hexagonal Mg3N2 [P6_3/mmc, No. 194] was studied in r²SCAN (remark: without LO-TO splitting), where its maximum zone-center phonon frequency (no LO-TO splitting) equals 695 1/cm. tetragonal CuPd2V [P4/mmm, No. 123] was studied in vdW-DF3-opt1, where its Debye temperature derived from elastic moduli equals 383.5 K. orthorhombic MoSiV2 [Ama2, No. 40] was studied in r2SCAN+SOC (remark: doubtful: the average over energy may be far from the value at the Fermi level itself, and can even change the other way), where its DOS near EF (about ±0.2 eV) equals 0.695 states/eV per atom. Within LDA, PdMn7 [Fm-3m] (remark: doubtful) is found to have an average volume per atom of 10.6 Å3/atom. Within rev-vdW-DF2, monoclinic Co2FeHf3Pt6 [C2/m, No. 12] is found to have a DOS near EF (about ±0.4 eV) of 0.630 states/eV per atom, a degree of spin polarisation around EF of -68.20 % and a largest local magnetic moment (spin contribution) of 2.211 μ_B. Within MS0, CsNaH2I4 [I422] is found to have a formation energy from the elements of -0.77 eV per atom. Within r²SCAN, tetragonal Al2N3Sc [I-4m2, No. 119] (uniaxially strained by +2% along [001]) is found to have an average transverse strain of -0.731 %. Within r²SCAN, monoclinic AsCa3I2MgP [Pm, No. 6] is found to have a conduction-band effective mass of 0.46 m0. Within r²SCAN, B2 CoSi is found to have a cell parameter a of 2.763 Å, a ρ of 6.851 g cm⁻³, a mean distance to the closest neighbouring atom of 2.393 Å, a shortest Co–X distance (X in the first shell) of 2.393 Å and a distance from Co to its farthest first-shell neighbor of 2.393 Å. Experiment gives CoSi (P213) a density of 6.56 g/cm³ (300 K). Cu3Sn [P63/mmc] (+2% biaxial strain in the (0001) plane) was studied in r2SCAN+SOC (remark: doubtful), where its strain energy per atom equals 5.850 meV atom⁻¹. triclinic AsAu2InTe4 [P1, No. 1] was studied in r²SCAN (remark: doubtful: the k-points may have missed a band edge, or a crossing of bands), where its theoretical band gap equals 0.88 eV. chalcopyrite As2MgSi [I-42d, No. 122] ((110) biaxial strain, ε = -2%) was studied in LDA, where its strain energy per atom equals 5.656 meV atom⁻¹ and its mean biaxial stress (tension positive) equals -1.904 GPa. Within r2SCAN+D3(BJ), rhombohedral Pt3SSeTe4 [R3, No. 146] is found to have an average volume per atom of 23.1 Å3/atom. Mn2CoAl [F-43m] (+1% uniaxial strain along [001]) was studied in MACE-MPA-0 (machine-learned potential), where its average volume per atom equals 11.7 Å3/atom. tetragonal Al2GaMn [I4/mmm, No. 139] was studied in HSE (remark: doubtful; without LO-TO splitting), where its maximum zone-center phonon frequency (no LO-TO splitting) equals 294 1/cm. Within EAM (force field), orthorhombic TaTiW2 [Imm2, No. 44] is found to have an average volume per atom of 16.8 Å3/atom.